DFT results

a-InGaZnO₄ model prepared by cooling at 270 K/ps, O atom (bonded to 1 In, 1 Ga and 1 Zn; to 1 In, 1 Ga and 2 Zn without the defect; 2.71 Å from the defect) at an O vacancy (charge +2; the missing O was bonded to 3 In and 1 Ga; nearest metals In at 2.0 Å, In at 2.2 Å, Ga at 2.8 Å, In at 2.8 Å and In at 3.5 Å) | LAK on r2SCAN geometries (remark: such values missed their lab check; a learned potential made the glass; the structure isn't a minimum in HSE06; includes a lasting rearrangement of the glass) | ¹⁷O quadrupole coupling C_Q (eQV_zz/h): 3.12 MHz